Computed values

Calculations on hexagonal N6TiZr5 (11-22) [P6_3/mcm, no. 193] with DFT (r2SCAN) yield a workfunction of 3.61 eV.